Calculated properties

hexagonal BaNi$_{4}$O$_{7}$ (P6$_{3}$/m) by SevenNet-0 (machine-learned potential) => V/N 13 Å³ per atom